Calculated properties

- Pca2_1 ZrO₂ (011) slab in vacuum (8 cation layers), biaxially strained by -1.5%, bare surfaces, polar axis [001], surface polarity assigned as cut: HSE06 on r2SCAN+rVV10 geometries (remark: not checked against measurements; the film left that phase as it relaxed, and what it became depends on the search; the k-mesh can miss a band edge) ionisation energy (polarization's positive face) 6.78 eV, ionisation energy (polarization's negative face) 6.78 eV, electron affinity (polarization's positive face) 1.67 eV, electron affinity (polarization's negative face) 1.66 eV, calculated band gap (counting any surface states) 5.11 eV
- Pca2_1 HfO₂ (101) slab in vacuum (8 cation layers), c as the polar axis, biaxial strain of -3%, OH⁻/H⁺ adsorbed on the positive/negative polar surfaces, 1 each per 34 Å²: HSE06 on r2SCAN+rVV10 geometries (remark: this method missed its lab check; sensitive to the arrangement of H; the k-mesh can miss a band edge) ionisation energy (from the bulk band edge, polarization's positive face) 7.17 eV, ionisation energy (from the bulk band edge, polarization's negative face) 7.01 eV
- Pca2_1 Hf₀.₅Zr₀.₅O₂ (010) slab in vacuum (2 cation layers), polarization along c, alternating Hf and Zr planes, 2 O per 27 Å² cell on each surface replaced by 2 F each: r2SCAN+rVV10 (remark: not checked against measurements; it may have no barrier to the lower form; only metastable; the k-mesh can miss a band edge) ionisation energy (mean of both faces) 10.39 eV, electron affinity (mean of both faces) 4.73 eV, calculated band gap (counting any surface states) 5.67 eV